Computed values

compound & symmetry & functional & net magnetic moment μ [μB per atom] & experimental value \\
\hline
orthorhombic MnP & Pnma & GGA-PBE & 0.70 & saturation moment per atom = 0.6 μB \\